Q: What does r²SCAN give for Sc<sub>4</sub>PdPt<sub>2</sub>Au (space group No. 166)?
A: The intraband plasma frequency is 5.37 eV, the root-mean-square Fermi velocity is 6.01 ×10⁵ m/s, the figure of merit ρ<sub>0λ</sub> is 10.8 ×10⁻¹⁶ Ω m², the minimum plasma energy ħω_p is 5.31 eV, the maximum Drude plasma frequency is 5.40 eV and the ρ × λ (best axis) is 10.7 ×10⁻¹⁶ Ω m².